First-principles data

hybrid DFT (HSE06) run on Sc4Se3STe2 (C2) finished: mean distance from the Sc site to its 6 nearest neighbours = 2.743 Å
DFT (r2SCAN) run on CsRbScInO4 (P2/m) finished: mean distance from the Sc site to its 6 nearest neighbours = 2.192 Å
DFT (r2SCAN) run on Cu2InScO4 (P2/m) finished: mean distance from the Sc site to its 6 nearest neighbours = 2.130 Å
DFT (r2SCAN) run on scandium vanadate (C2/m) finished: mean distance from the Sc site to its 6 nearest neighbours = 2.090 Å